Simulation summary

| Crystal | Theory | net magnetization [μ_B/atom] |
|---|---|---|
| orthorhombic Ca2Sn | r2SCAN | 0.00 |